crystal; space group; method; magnetic moment [μB per atom]
CrO3; Ama2; r2SCAN+U; 0.00
Ga2Se2S; Cc; r2SCAN+rVV10; 0.00
Sc-Ni compound ScNi₃; #194; r²SCAN; 0.14
iridium indium boride (Ir₃InB₄); #176; r²SCAN; 0.00
sodium nickel arsenide (NaNi₂As₂); #12; r²SCAN; 0.00
La3Ni4; Immm; r²SCAN; 0.00
H1 Mg2 O5 P1; #62; r²SCAN; 0.00
Ba2 Br1 H3; #164; r²SCAN; 0.00